Calculated properties

| formula | symmetry | system | theory | result |
|---|---|---|---|---|
| RuAg4 | R-3m | - | r2SCAN+rVV10 | density of states within about 0.2 eV of the Fermi level 0.493 states/eV per atom; spin polarisation near the Fermi level -31.72 %; largest spin moment on one atom 1.373 μB |
| NbMo2Se2Te4 | P3m1 | -4.5% (0001) biaxial strain, out-of-plane dimension fixed | r2SCAN | density of states within about 0.2 eV of the Fermi level 0.429 states/eV per atom |
| LiIn5 | P4/mmm | - | r2SCAN | density of states within about 0.2 eV of the Fermi level 0.434 states/eV per atom |
| D022 NbPd3 | - | [110]–[001] shear strain: +1.8% | vdW-DF3-opt1 | density of states within about 0.2 eV of the Fermi level 0.483 states/eV per atom; mean Fermi velocity 4.518 10⁵ m/s; energy relative to the unstrained cell 1.798 meV/atom; shear stress 2.120 GPa |
| TiPSe | Immm | on the lattice of ZrPSe | optPBE-vdW | density of states within about 0.2 eV of the Fermi level 0.292 states/eV per atom |
| Nb2Si | P63/mmc | - | r2SCAN | density of states within about 0.2 eV of the Fermi level 0.813 states/eV per atom; Drude plasma energy (mean over directions) 4.971 eV; Drude plasma energy (in the basal plane) 5.002 eV; Drude plasma energy (along c) 4.909 eV; resistivity times mean free path, ρλ (mean over directions) 9.514 10⁻¹⁶ Ω m²; resistivity times mean free path, ρλ (in the basal plane) 8.586 10⁻¹⁶ Ω m² |
| Ir2RhCu | Pmm2 | at the lattice parameters of Ir2RhPt | r2SCAN | density of states within about 0.2 eV of the Fermi level 1.079 states/eV per atom; mean Fermi velocity 3.344 10⁵ m/s; Drude plasma energy (mean over directions) 5.550 eV; resistivity times mean free path, ρλ (mean over directions) 7.412 10⁻¹⁶ Ω m² |
| Zn2GaAl | C2/m | - | LDA | density of states within about 0.2 eV of the Fermi level 0.282 states/eV per atom; mean Fermi velocity 13.87 10⁵ m/s |
| HfMo2C3 | P-3m1 | - | HSE06 | density of states within about 0.2 eV of the Fermi level 0.453 states/eV per atom |
| IrPt2Al2 | P-3m1 | at 20 GPa | vdW-DF3-opt1 | density of states within about 0.2 eV of the Fermi level 0.218 states/eV per atom |
| Cu2In3 | P-3m1 | - | r2SCAN+SOC | density of states within about 0.2 eV of the Fermi level 0.363 states/eV per atom |
| Mg2Rh6C | Fm-3m | - | SCAN | density of states within about 0.2 eV of the Fermi level 0.632 states/eV per atom |